Simulation summary

With r²SCAN, we obtain for orthorhombic LaCoO<sub>3</sub>(100) surface (Pnma, orthorhombic) (8.0 Å thick layer) a mean nearest-neighbour (NN) spacing of 1.980 Å, a geometric slab thickness excluding atomic radii of 7.521 Å and a minimum interatomic distance of 1.833 Å.

Calculations on a two-dimensional crystal of triclinic NiTa<sub>2</sub>F<sub>12</sub> (P-1, triclinic) (thickness of 2 layers) with r2SCAN+rVV10 yield a mean nearest-neighbour (NN) spacing of 1.907 Å, a thickness between the outermost atoms of 15.67 Å and a mean spacing of neighbouring layers of 8.279 Å.

Calculations on the (11-20) surface of InAlAsSb (P3m1) (8.6 Å film) with HSE06 yield a mean nearest-neighbour (NN) spacing of 2.571 Å, a geometric slab thickness excluding atomic radii of 7.628 Å and a minimum interatomic distance of 2.407 Å.

With r²SCAN, we obtain for the (110) surface of Mg2Sc2Pd (I4/mmm) (9.2 Å film) a mean nearest-neighbour (NN) spacing of 2.842 Å, a geometric slab thickness excluding atomic radii of 6.971 Å and a minimum interatomic distance of 2.644 Å.

Calculations on hexagonal HfAuAl(11-20) surface (P-6m2, hexagonal) (4.4 Å thick layer) with r²SCAN yield a mean nearest-neighbour (NN) spacing of 2.748 Å, a geometric slab thickness excluding atomic radii of 2.726 Å and a minimum interatomic distance of 2.698 Å.

With PBEsol, we obtain for a (010) surface slab of InSn<sub>5</sub> (thickness ≈ 14 Å, indexed as {110} in the underlying tetragonal cell, Ge substituted for the outermost Sn) a mean nearest-neighbour (NN) spacing of 2.982 Å, a thickness between the outermost atoms of 11.42 Å and a nearest-neighbour separation between a substitutional atom and the host film of 2.844 Å.

With r²SCAN, we obtain for the (100) surface of Ir3Co (I4/mmm) (3.7 Å film) a mean nearest-neighbour (NN) spacing of 2.541 Å, a geometric slab thickness excluding atomic radii of 1.947 Å and a minimum interatomic distance of 2.534 Å.

With r²SCAN, we obtain for the (101) surface of Ca3La4 (I4/mmm) (7.4 Å film) a mean nearest-neighbour (NN) spacing of 3.567 Å, a geometric slab thickness excluding atomic radii of 6.338 Å and a minimum interatomic distance of 3.267 Å.

With HSE06, we obtain for orthorhombic Si<sub>4</sub>C<sub>3</sub>Ge(010) surface (Pmc2<sub>1</sub>, orthorhombic) (11.3 Å thick layer) a mean nearest-neighbour (NN) spacing of 1.929 Å, a geometric slab thickness excluding atomic radii of 10.41 Å and a minimum interatomic distance of 1.747 Å.

With HSE06, we obtain for rhombohedral RbCaCl<sub>3</sub>(11-20) surface (R3c, rhombohedral) (7.5 Å thick layer) a mean nearest-neighbour (NN) spacing of 2.773 Å, a geometric slab thickness excluding atomic radii of 6.576 Å and a minimum interatomic distance of 2.602 Å.

With r²SCAN, we obtain for the (11-20) surface of NiAgCu4 (P-3m1) (7.8 Å film) a mean nearest-neighbour (NN) spacing of 2.447 Å, a geometric slab thickness excluding atomic radii of 7.332 Å and a minimum interatomic distance of 2.294 Å.

With r2SCAN+D3(BJ), we obtain for a two-dimensional crystal of trigonal Zr<sub>2</sub>SeTe<sub>3</sub> (P-3m1, trigonal) (thickness of 2 layers) a mean nearest-neighbour (NN) spacing of 2.814 Å, a thickness between the outermost atoms of 10.32 Å and a mean spacing of neighbouring layers of 6.696 Å.